Calculated properties

Hf4ZrS10 (P-3m1), neutral Zr interstitial, 60-atom cell, from the pure elements; SG4 (remark: doubtful: it includes the strain energy of another functional's geometry); defect formation enthalpy ΔHf: -1.82 eV
Pd4CuSn (C2/m); PET-MAD-S 1.6 (machine-learned potential); heat of formation: -0.33 eV/atom